Computed values

A (001) slab of Nb5Se4 (I4/m) (3.4 Å thick film) was studied in DFT (r2SCAN), where its ⟨d_NN⟩ equals 2.595 Å, its geometric slab thickness excluding atomic radii equals 2.801 Å and its minimum interatomic distance equals 2.586 Å.